Simulation summary

compound & space group & system & functional & result \\
\hline
ordered Zr0.5Ti0.5Mn2 & - & (10-10) slab, about 12 Å thick, with Cr for the outermost Mn & PBEsol & N(E) within ~0.2 eV of EF 1.276 states/eV per atom; near-EF spin polarization 5.69 %; maximum local spin moment 0.459 μ_B \\
CuO4Sn3 & #38 & - & r2SCAN+rVV10 & N(E) within ~0.2 eV of EF 0.219 states/eV per atom \\